Within r2SCAN, the (010) surface plane of Rh11PdIn20Ga4Te4 (Amm2) is found to have a specific surface energy of 0.99 J m⁻². Fe4GaGe (P-62m) was studied in r2SCAN, where its ρ equals 6.57 g/cc, its crystal binding energy relative to isolated atoms equals 4.12 eV per atom and its D(E_F) equals 0.507 per eV per atom. Within r2SCAN, a neutral barium vacancy (V_Ba) in Ba5Au6 (Cmmm) (Ba-rich chemical potentials) is found to have an E_form of 1.92 eV. The (001) surface of Nb(S2)(P2S6) (Cmce) was studied in r2SCAN+rVV10, where its E_vac − E_CBM (semilocal DFT) equals 4.06 eV and its ionisation potential from a semi-local functional equals 5.61 eV.